[optB88-vdW] PdAl in P213, Nb substituting for Al, 1 in 16: electronic density of states near the Fermi level (within about 0.4 eV) = 0.229 states/eV per atom